DFT results

Ba<sub>6</sub>Pd<sub>2</sub>S (P2<sub>1</sub>/c, no. 14) by DFT-r2SCAN → E<sub>form</sub> -0.75 eV per atom
CuZn<sub>2</sub>MnSe<sub>4</sub> (I-42m, no. 121) by DFT-r2SCAN → copper electric field gradient (V<sub>zz</sub>) 1.52 ×10²¹ V/m², quadrupole asymmetry parameter for copper 0.00, Cu quadrupolar coupling magnitude 8.07 MHz, highest nuclear quadrupole resonance frequency of copper 4.03 MHz, zinc electric field gradient (V<sub>zz</sub>) -0.26 ×10²¹ V/m², quadrupole asymmetry parameter for zinc 0.00
Ca3La2Si4 (Pnma) by DFT-r2SCAN → Bader partial charge averaged over Ca sites 1.33 e, Bader partial charge averaged over La sites 1.43 e, Bader partial charge averaged over Si sites -1.71 e
CaPdAl2 (Cmcm) by DFT-r2SCAN → C<sub>11</sub> 148 GPa, C<sub>12</sub> 39.0 GPa, C<sub>13</sub> 63.7 GPa, C<sub>22</sub> 69.4 GPa, C<sub>23</sub> 26.4 GPa, C<sub>33</sub> 117 GPa